| Formula | Symmetry | Functional | Remark | Result |
|---|---|---|---|---|
| Ti | P6/mmm | r²SCAN | without LO-TO splitting | ω_max(Γ) 237 cm-1 |
| half-Heusler MgNiSb | - | LDA | - | elastic stiffness c44 51.24 GPa; isotropic Poisson ratio (VRH) 0.279; longitudinal sound speed in the polycrystalline material 5.145 km/s; aggregate shear-wave velocity VS 2.851 km/s; ΘD (elastic) 363.2 K |